MACE-MPA-0 (machine-learned potential) gives Zr₂PdAu₃ (space group P4mm) (remark: without LO-TO splitting) a highest optical phonon frequency at Γ of 185 cm^-1. PBEsol gives Nb₂Ru (space group P4/mmm) (remark: without LO-TO splitting) a highest optical phonon frequency at Γ of 242 cm^-1. SevenNet-l3i5 (machine-learned potential) predicts that TaPd₅ (space group Cmmm) (remark: without LO-TO splitting) has a highest optical phonon frequency at Γ of 202 cm^-1. r2SCAN predicts that TaNb₄Mo (space group Cmmm) (+2% uniaxial strain along [100]) (remark: without LO-TO splitting) has a highest optical phonon frequency at Γ of 228 cm^-1. PBEsol predicts that In2GaN3 (space group P3m1) (remark: without LO-TO splitting) has a highest optical phonon frequency at Γ of 673 cm^-1. CHGNet 0.3.0 (machine-learned potential) gives Ru₂Co₂Ni (space group P2/m) (-3% biaxial strain in the (001) plane, other dimensions held) (remark: without LO-TO splitting) a highest optical phonon frequency at Γ of 262 cm^-1. MACE-MPA-0 (machine-learned potential) gives Cd₂HgSe₃ (space group Cc) (-0.75% biaxial strain in the (001) plane) (remark: without LO-TO splitting) a highest optical phonon frequency at Γ of 166 cm^-1. PBEsol gives MgCdSTe (space group P3m1) (remark: without LO-TO splitting) a highest optical phonon frequency at Γ of 343 cm^-1.